Simulation summary

Formula, Case, Functional, Remark, Result
a free-standing (001) film of 6 cation layers cut from polar orthorhombic (Pca21) HfO2, "polar axis c, 1×2 cell, with 2 × (OH⁻ added on the positive face and H⁺ added on the negative face), doped with 2 La for Hf and 1 O vacancy per 52 Å² cell, dopants in the outermost cation layer at the polarization's positive face", one-shot HSE06 on r2SCAN+rVV10 orbitals and geometries, not checked against measurements, "solution energy E_sol of La from hexagonal La2O3, with release of monoclinic HfO2 -0.816 eV per La"
free-standing (-111) slab of monoclinic (P21/c) Hf0.5Zr0.5O2 with 6 cation layers, "Hf and Zr in alternate planes, bare, doped with 1 La for Hf and 1 interstitial H per 44 Å² cell, dopants in the outermost cation layer", r2SCAN+rVV10, not checked against measurements, "E_sol vs. La2O3 (hexagonal, consumed), H2O (consumed) and HfO2 (monoclinic, released) -1.864 eV per La; change in vacuum-level offset upon doping (face nearer the dopants minus far face) -1.28 eV"